a single gas-phase pair of neutral Mg and Cd atoms (lowest-energy electronic state found) was studied in scalar-relativistic r2SCAN, where its energy difference ΔE between the second-lowest and lowest electronic configurations found at a separation of 1.8 Å equals 0.07 eV, its energy difference ΔE between the second-lowest and lowest electronic configurations found at a separation of 2 Å equals 0.34 eV, its energy difference ΔE between the second-lowest and lowest electronic configurations found at a separation of 2.2 Å equals 0.62 eV and its energy difference ΔE between the second-lowest and lowest electronic configurations found at a separation of 2.4 Å equals 0.89 eV. Within scalar-relativistic r2SCAN, a single gas-phase pair of neutral H and La atoms (lowest-energy electronic state found) is found to have an energy difference ΔE between the second-lowest and lowest electronic configurations found at a separation of 1.4 Å of 0.09 eV, an energy difference ΔE between the second-lowest and lowest electronic configurations found at a separation of 1.5 Å of 0.18 eV and an energy difference ΔE between the second-lowest and lowest electronic configurations found at a separation of 1.6 Å of 0.24 eV. a single gas-phase pair of neutral Al and Cs atoms (lowest-energy electronic state found) was studied in scalar-relativistic r2SCAN, where its energy difference ΔE between the second-lowest and lowest electronic configurations found at a separation of 2.6 Å equals 0.85 eV and its energy difference ΔE between the second-lowest and lowest electronic configurations found at a separation of 2.8 Å equals 0.50 eV. Within scalar-relativistic r2SCAN, a single gas-phase pair of neutral Ni and Cu atoms (lowest-energy electronic state found) is found to have an energy difference ΔE between the second-lowest and lowest electronic configurations found at a separation of 1.3 Å of 0.76 eV, an energy difference ΔE between the second-lowest and lowest electronic configurations found at a separation of 1.4 Å of 0.58 eV, an energy difference ΔE between the second-lowest and lowest electronic configurations found at a separation of 1.5 Å of 0.39 eV, an energy difference ΔE between the second-lowest and lowest electronic configurations found at a separation of 1.6 Å of 0.25 eV, an energy difference ΔE between the second-lowest and lowest electronic configurations found at a separation of 1.8 Å of 0.09 eV and an energy difference ΔE between the second-lowest and lowest electronic configurations found at a separation of 2 Å of 0.09 eV. a single gas-phase pair of neutral He and Tc atoms (lowest-energy electronic state found) was studied in scalar-relativistic r2SCAN, where its energy difference ΔE between the second-lowest and lowest electronic configurations found at a separation of 0.3 Å equals 0.86 eV, its energy difference ΔE between the second-lowest and lowest electronic configurations found at a separation of 0.7 Å equals 0.97 eV, its energy difference ΔE between the second-lowest and lowest electronic configurations found at a separation of 1.1 Å equals 0.81 eV, its energy difference ΔE between the second-lowest and lowest electronic configurations found at a separation of 1.2 Å equals 0.65 eV, its energy difference ΔE between the second-lowest and lowest electronic configurations found at a separation of 1.3 Å equals 0.51 eV and its energy difference ΔE between the second-lowest and lowest electronic configurations found at a separation of 1.4 Å equals 0.40 eV. Within scalar-relativistic r2SCAN, a single gas-phase pair of neutral Rh and Tl atoms (lowest-energy electronic state found) is found to have an energy difference ΔE between the second-lowest and lowest electronic configurations found at a separation of 2.2 Å of 0.09 eV and an energy difference ΔE between the second-lowest and lowest electronic configurations found at a separation of 2.4 Å of 0.23 eV. Within scalar-relativistic r2SCAN, a single gas-phase pair of neutral H and Pt atoms (lowest-energy electronic state found) is found to have an energy difference ΔE between the second-lowest and lowest electronic configurations found at a separation of 0.7 Å of 0.02 eV, an energy difference ΔE between the second-lowest and lowest electronic configurations found at a separation of 0.8 Å of 0.05 eV, an energy difference ΔE between the second-lowest and lowest electronic configurations found at a separation of 0.9 Å of 0.05 eV, an energy difference ΔE between the second-lowest and lowest electronic configurations found at a separation of 1 Å of 0.04 eV, an energy difference ΔE between the second-lowest and lowest electronic configurations found at a separation of 1.1 Å of 0.04 eV and an energy difference ΔE between the second-lowest and lowest electronic configurations found at a separation of 1.2 Å of 0.03 eV. a single gas-phase pair of neutral Y and Bi atoms (lowest-energy electronic state found) was studied in scalar-relativistic r2SCAN, where its energy difference ΔE between the second-lowest and lowest electronic configurations found at a separation of 0.35 Å equals 0.87 eV, its energy difference ΔE between the second-lowest and lowest electronic configurations found at a separation of 0.4 Å equals 0.01 eV, its energy difference ΔE between the second-lowest and lowest electronic configurations found at a separation of 0.45 Å equals 0.32 eV, its energy difference ΔE between the second-lowest and lowest electronic configurations found at a separation of 0.5 Å equals 0.42 eV, its energy difference ΔE between the second-lowest and lowest electronic configurations found at a separation of 0.6 Å equals 0.18 eV and its energy difference ΔE between the second-lowest and lowest electronic configurations found at a separation of 0.7 Å equals 0.86 eV. Within scalar-relativistic r2SCAN, a single gas-phase pair of neutral Na and Re atoms (lowest-energy electronic state found) is found to have an energy difference ΔE between the second-lowest and lowest electronic configurations found at a separation of 1.6 Å of 0.35 eV, an energy difference ΔE between the second-lowest and lowest electronic configurations found at a separation of 1.8 Å of 0.44 eV, an energy difference ΔE between the second-lowest and lowest electronic configurations found at a separation of 2 Å of 0.57 eV, an energy difference ΔE between the second-lowest and lowest electronic configurations found at a separation of 2.2 Å of 0.42 eV, an energy difference ΔE between the second-lowest and lowest electronic configurations found at a separation of 2.4 Å of 0.26 eV and an energy difference ΔE between the second-lowest and lowest electronic configurations found at a separation of 2.6 Å of 0.12 eV. Within scalar-relativistic r2SCAN, an isolated pair of neutral Zr and Te atoms (lowest electronic state found) is found to have an energy difference ΔE between the second-lowest and lowest electronic configurations found at a separation of 0.4 Å of 0.61 eV, an energy difference ΔE between the second-lowest and lowest electronic configurations found at a separation of 0.45 Å of 0.41 eV, an energy difference ΔE between the second-lowest and lowest electronic configurations found at a separation of 0.5 Å of 0.21 eV, an energy difference ΔE between the second-lowest and lowest electronic configurations found at a separation of 1.1 Å of 0.62 eV, an energy difference ΔE between the second-lowest and lowest electronic configurations found at a separation of 1.2 Å of 0.08 eV and an energy difference ΔE between the second-lowest and lowest electronic configurations found at a separation of 1.3 Å of 0.22 eV. a single gas-phase pair of neutral Li and K atoms (lowest-energy electronic state found) was studied in scalar-relativistic r2SCAN, where its energy difference ΔE between the second-lowest and lowest electronic configurations found at a separation of 1.4 Å equals 0.48 eV, its energy difference ΔE between the second-lowest and lowest electronic configurations found at a separation of 1.5 Å equals 0.42 eV, its energy difference ΔE between the second-lowest and lowest electronic configurations found at a separation of 1.6 Å equals 0.38 eV, its energy difference ΔE between the second-lowest and lowest electronic configurations found at a separation of 1.8 Å equals 0.39 eV, its energy difference ΔE between the second-lowest and lowest electronic configurations found at a separation of 2 Å equals 0.47 eV and its energy difference ΔE between the second-lowest and lowest electronic configurations found at a separation of 2.2 Å equals 0.58 eV. Within scalar-relativistic r2SCAN, a single gas-phase pair of neutral Ti and Hg atoms (lowest-energy electronic state found) is found to have an energy difference ΔE between the second-lowest and lowest electronic configurations found at a separation of 1.1 Å of 0.98 eV, an energy difference ΔE between the second-lowest and lowest electronic configurations found at a separation of 1.2 Å of 0.89 eV, an energy difference ΔE between the second-lowest and lowest electronic configurations found at a separation of 1.3 Å of 0.49 eV, an energy difference ΔE between the second-lowest and lowest electronic configurations found at a separation of 1.4 Å of 0.10 eV, an energy difference ΔE between the second-lowest and lowest electronic configurations found at a separation of 1.5 Å of 0.21 eV and an energy difference ΔE between the second-lowest and lowest electronic configurations found at a separation of 1.6 Å of 0.47 eV. an isolated pair of neutral Y and Ba atoms (lowest electronic state found) was studied in scalar-relativistic r2SCAN, where its energy difference ΔE between the second-lowest and lowest electronic configurations found at a separation of 2.2 Å equals 0.22 eV, its energy difference ΔE between the second-lowest and lowest electronic configurations found at a separation of 2.4 Å equals 0.11 eV, its energy difference ΔE between the second-lowest and lowest electronic configurations found at a separation of 2.6 Å equals 0.26 eV and its energy difference ΔE between the second-lowest and lowest electronic configurations found at a separation of 2.8 Å equals 0.34 eV. a single gas-phase pair of neutral H and Ga atoms (lowest-energy electronic state found) was studied in scalar-relativistic r2SCAN, where its energy difference ΔE between the second-lowest and lowest electronic configurations found at a separation of 0.05 Å equals 0.27 eV, its energy difference ΔE between the second-lowest and lowest electronic configurations found at a separation of 0.07 Å equals 0.27 eV, its energy difference ΔE between the second-lowest and lowest electronic configurations found at a separation of 0.1 Å equals 0.25 eV, its energy difference ΔE between the second-lowest and lowest electronic configurations found at a separation of 0.125 Å equals 0.28 eV, its energy difference ΔE between the second-lowest and lowest electronic configurations found at a separation of 0.15 Å equals 0.34 eV and its energy difference ΔE between the second-lowest and lowest electronic configurations found at a separation of 0.2 Å equals 0.47 eV. a single gas-phase pair of neutral Cl and Xe atoms (lowest-energy electronic state found) was studied in scalar-relativistic r2SCAN, where its energy difference ΔE between the second-lowest and lowest electronic configurations found at a separation of 0.8 Å equals 0.34 eV, its energy difference ΔE between the second-lowest and lowest electronic configurations found at a separation of 0.9 Å equals 0.16 eV, its energy difference ΔE between the second-lowest and lowest electronic configurations found at a separation of 1.2 Å equals 0.09 eV and its energy difference ΔE between the second-lowest and lowest electronic configurations found at a separation of 1.3 Å equals 0.67 eV. Within scalar-relativistic r2SCAN, an isolated pair of neutral B and Hf atoms (lowest electronic state found) is found to have an energy difference ΔE between the second-lowest and lowest electronic configurations found at a separation of 1.6 Å of 0.28 eV and an energy difference ΔE between the second-lowest and lowest electronic configurations found at a separation of 1.8 Å of 0.15 eV. Within scalar-relativistic r2SCAN, a single gas-phase pair of neutral Mg and P atoms (lowest-energy electronic state found) is found to have an energy difference ΔE between the second-lowest and lowest electronic configurations found at a separation of 0.125 Å of 0.69 eV, an energy difference ΔE between the second-lowest and lowest electronic configurations found at a separation of 0.15 Å of 0.02 eV, an energy difference ΔE between the second-lowest and lowest electronic configurations found at a separation of 0.2 Å of 0.39 eV, an energy difference ΔE between the second-lowest and lowest electronic configurations found at a separation of 0.25 Å of 0.42 eV, an energy difference ΔE between the second-lowest and lowest electronic configurations found at a separation of 0.3 Å of 0.56 eV and an energy difference ΔE between the second-lowest and lowest electronic configurations found at a separation of 0.35 Å of 0.09 eV. a single gas-phase pair of neutral Be and Cd atoms (lowest-energy electronic state found) was studied in scalar-relativistic r2SCAN, where its energy difference ΔE between the second-lowest and lowest electronic configurations found at a separation of 0.7 Å equals 0.08 eV, its energy difference ΔE between the second-lowest and lowest electronic configurations found at a separation of 0.8 Å equals 0.42 eV, its energy difference ΔE between the second-lowest and lowest electronic configurations found at a separation of 0.9 Å equals 0.55 eV, its energy difference ΔE between the second-lowest and lowest electronic configurations found at a separation of 1 Å equals 0.59 eV, its energy difference ΔE between the second-lowest and lowest electronic configurations found at a separation of 1.1 Å equals 0.63 eV and its energy difference ΔE between the second-lowest and lowest electronic configurations found at a separation of 1.2 Å equals 0.68 eV. Within scalar-relativistic r2SCAN, a single gas-phase pair of neutral K and Ca atoms (lowest-energy electronic state found) is found to have an energy difference ΔE between the second-lowest and lowest electronic configurations found at a separation of 0.9 Å of 0.79 eV, an energy difference ΔE between the second-lowest and lowest electronic configurations found at a separation of 1 Å of 0.08 eV, an energy difference ΔE between the second-lowest and lowest electronic configurations found at a separation of 1.1 Å of 0.17 eV, an energy difference ΔE between the second-lowest and lowest electronic configurations found at a separation of 1.2 Å of 0.04 eV, an energy difference ΔE between the second-lowest and lowest electronic configurations found at a separation of 1.3 Å of 0.14 eV and an energy difference ΔE between the second-lowest and lowest electronic configurations found at a separation of 1.4 Å of 0.21 eV. Within scalar-relativistic r2SCAN, a single gas-phase pair of neutral He and La atoms (lowest-energy electronic state found) is found to have an energy difference ΔE between the second-lowest and lowest electronic configurations found at a separation of 0.1 Å of 0.18 eV, an energy difference ΔE between the second-lowest and lowest electronic configurations found at a separation of 0.125 Å of 0.31 eV, an energy difference ΔE between the second-lowest and lowest electronic configurations found at a separation of 0.15 Å of 0.16 eV, an energy difference ΔE between the second-lowest and lowest electronic configurations found at a separation of 0.2 Å of 0.87 eV, an energy difference ΔE between the second-lowest and lowest electronic configurations found at a separation of 0.3 Å of 0.68 eV and an energy difference ΔE between the second-lowest and lowest electronic configurations found at a separation of 0.35 Å of 0.02 eV. Within scalar-relativistic r2SCAN, a single gas-phase pair of neutral H and Sn atoms (lowest-energy electronic state found) is found to have an energy difference ΔE between the second-lowest and lowest electronic configurations found at a separation of 0.8 Å of 0.09 eV, an energy difference ΔE between the second-lowest and lowest electronic configurations found at a separation of 0.9 Å of 0.28 eV, an energy difference ΔE between the second-lowest and lowest electronic configurations found at a separation of 1 Å of 0.60 eV and an energy difference ΔE between the second-lowest and lowest electronic configurations found at a separation of 1.1 Å of 0.88 eV. an isolated pair of neutral Cd and Tl atoms (lowest electronic state found) was studied in scalar-relativistic r2SCAN, where its energy difference ΔE between the second-lowest and lowest electronic configurations found at a separation of 0.6 Å equals 0.06 eV, its energy difference ΔE between the second-lowest and lowest electronic configurations found at a separation of 0.9 Å equals 0.81 eV, its energy difference ΔE between the second-lowest and lowest electronic configurations found at a separation of 1 Å equals 0.09 eV, its energy difference ΔE between the second-lowest and lowest electronic configurations found at a separation of 1.2 Å equals 0.04 eV, its energy difference ΔE between the second-lowest and lowest electronic configurations found at a separation of 1.4 Å equals 0.80 eV and its energy difference ΔE between the second-lowest and lowest electronic configurations found at a separation of 1.5 Å equals 0.24 eV. Within scalar-relativistic r2SCAN, a single gas-phase pair of neutral Nb and Cs atoms (lowest-energy electronic state found) is found to have an energy difference ΔE between the second-lowest and lowest electronic configurations found at a separation of 0.4 Å of 0.19 eV, an energy difference ΔE between the second-lowest and lowest electronic configurations found at a separation of 0.6 Å of 0.45 eV, an energy difference ΔE between the second-lowest and lowest electronic configurations found at a separation of 0.7 Å of 0.02 eV, an energy difference ΔE between the second-lowest and lowest electronic configurations found at a separation of 0.9 Å of 0.46 eV, an energy difference ΔE between the second-lowest and lowest electronic configurations found at a separation of 1 Å of 0.30 eV and an energy difference ΔE between the second-lowest and lowest electronic configurations found at a separation of 1.1 Å of 0.13 eV. a single gas-phase pair of neutral Be and Zr atoms (lowest-energy electronic state found) was studied in scalar-relativistic r2SCAN, where its energy difference ΔE between the second-lowest and lowest electronic configurations found at a separation of 0.1 Å equals 0.15 eV, its energy difference ΔE between the second-lowest and lowest electronic configurations found at a separation of 0.15 Å equals 0.04 eV, its energy difference ΔE between the second-lowest and lowest electronic configurations found at a separation of 0.2 Å equals 0.13 eV, its energy difference ΔE between the second-lowest and lowest electronic configurations found at a separation of 0.25 Å equals 0.06 eV, its energy difference ΔE between the second-lowest and lowest electronic configurations found at a separation of 0.3 Å equals 0.83 eV and its energy difference ΔE between the second-lowest and lowest electronic configurations found at a separation of 0.35 Å equals 0.83 eV.